crystal, system, theory, remark, result
"Al,F-codoped polar orthorhombic ZrO2 (Pca2₁) with Al on 3.12% of cation sites and F on 1.56% of anion sites", "stress-free, one quasi-random Zr31AlO63F cell, uniform polarization reversal with oxygen crossing the cation planes, through Pbcm", r²SCAN+rVV10, not checked against measurements, "polarisation switching barrier 124.8 meV per formula unit; end-point energy difference of the switching path (final minus initial) at fixed dopant arrangement 0.1 meV per formula unit; c-axis spontaneous polarization, half the polarization change on switching 68.9 μC/cm²"
Sc-doped polar orthorhombic Hf0.5Zr0.5O2 (Pca2₁) with Sc on 6.25% of cation sites and charge-compensating vacancies on 1.56% of O sites, "(001) film at -2% biaxial strain, one quasi-random Hf15Zr15Sc2O63 cell, uniform polarization reversal through the tetragonal structure", r²SCAN, not checked against measurements, "polarisation switching barrier 48.7 meV per formula unit; end-point energy difference of the switching path (final minus initial) at fixed dopant arrangement 6.8 meV per formula unit; c-axis spontaneous polarization, half the polarization change on switching 54.6 μC/cm²"
wurtzite AlN with 16.7% La on the cation sublattice, "stress-free, one quasi-random Al40La8N48 cell, lowest unconstrained path found for polarization reversal in 48 formula units", HSE06 on r²SCAN+rVV10 geometries, not checked against measurements, polarisation switching barrier 40.1 meV per formula unit
Pb-doped polar orthorhombic Hf0.5Zr0.5O2 (Pca2₁) with Pb on 3.12% of cation sites and charge-compensating vacancies on 1.56% of O sites, "stress-free, one quasi-random Zr16Hf15PbO63 cell, uniform polarization reversal through the tetragonal structure", HSE06 on r²SCAN+rVV10 geometries, not checked against measurements, polarisation switching barrier 58.5 meV per formula unit
Cd-doped polar orthorhombic ZrO2 (Pca2₁) with Cd on 3.12% of cation sites and charge-compensating vacancies on 1.56% of O sites, "stress-free, one quasi-random Zr31CdO63 cell, uniform polarization reversal with oxygen crossing the cation planes, through Pbcm", r²SCAN, not checked against measurements, "polarisation switching barrier 141.3 meV per formula unit; end-point energy difference of the switching path (final minus initial) at fixed dopant arrangement 0.0 meV per formula unit; c-axis spontaneous polarization, half the polarization change on switching 66.0 μC/cm²"
"polar orthorhombic (Pca21) Hf0.5Zr0.5O2 with Al on 6.25% of the cation sites, compensating vacancies on 1.56% of the O sites and uncompensated vacancies on 3.12% of the O sites", "stress-free, one quasi-random Hf15Zr15Al2O61 cell, uniform polarization reversal through the tetragonal structure", r²SCAN, not checked against measurements, "polarisation switching barrier 64.1 meV per formula unit; end-point energy difference of the switching path (final minus initial) at fixed dopant arrangement 56.0 meV per formula unit; c-axis spontaneous polarization, half the polarization change on switching 48.2 μC/cm²"
polar orthorhombic (Pca21) ZrO2 with Ge on 3.12% of the cation sites, "stress-free, one quasi-random Zr31GeO64 cell, lowest unconstrained path found for polarization reversal in 32 formula units", r²SCAN, not checked against measurements, polarisation switching barrier 16.2 meV per formula unit
wurtzite GaN with 16.7% Yb on the cation sublattice, "stress-free, one quasi-random Ga40Yb8N48 cell, uniform polarization reversal through the layered hexagonal structure", r²SCAN, not checked against measurements, "polarisation switching barrier 360.8 meV per formula unit; end-point energy difference of the switching path (final minus initial) at fixed dopant arrangement 1.8 meV per formula unit; c-axis spontaneous polarization, half the polarization change on switching 121.8 μC/cm²"
"Al/Ta co-substituted Pca2₁ ZrO2 (Al on 12.5% of cation sites, Ta on 12.5% of cation sites)", "stress-free, one quasi-random Zr24Al4Ta4O64 cell, uniform polarization reversal with the polar and spacer layers swapping roles", r²SCAN+rVV10, not checked against measurements, "polarisation switching barrier 23.4 meV per formula unit; end-point energy difference of the switching path (final minus initial) at fixed dopant arrangement 3.2 meV per formula unit; c-axis spontaneous polarization, half the polarization change on switching 35.9 μC/cm²"
wurtzite Ga0.75Sc0.25N with 8.33% In on the cation sublattice, "stress-free, one quasi-random Ga32Sc12In4N48 cell, lowest unconstrained path found for polarization reversal in 48 formula units", LDA, not checked against measurements, polarisation switching barrier 89.8 meV per formula unit
"Pca2_1 Hf0.5Zr0.5O2:(Gd,Sc) with 3.12% Gd and 3.12% Sc on the cation sublattice and 1.56% charge-compensating V_O on the O sublattice", "stress-free, one quasi-random Hf15Zr15GdScO63 cell, uniform polarization reversal through the tetragonal structure", LDA, not checked against measurements, "polarisation switching barrier 36.9 meV per formula unit; end-point energy difference of the switching path (final minus initial) at fixed dopant arrangement 12.4 meV per formula unit; c-axis spontaneous polarization, half the polarization change on switching 50.8 μC/cm²"
"La/Ta co-substituted Pca2₁ Hf0.5Zr0.5O2 (La on 3.12% of cation sites, Ta on 3.12% of cation sites)", "stress-free, one quasi-random Hf15Zr15LaTaO64 cell, uniform polarization reversal with oxygen crossing the cation planes, through Pbcm", HSE06 on r²SCAN+rVV10 geometries, not checked against measurements, polarisation switching barrier 174.8 meV per formula unit